DFT results

crystal, symmetry, system, method, result, measured
gallium antimonide-I, -, -, PET-MAD-S 1.6 (machine-learned potential), bulk elastic modulus 49 GPa, bulk modulus 56.5 GPa
(10-10)-oriented hafnium nitride surface, P6_3/mmc, 5.4 Å thick film, SevenNet-l3i5 (machine-learned potential), surface formation energy 1.99 J/m2, -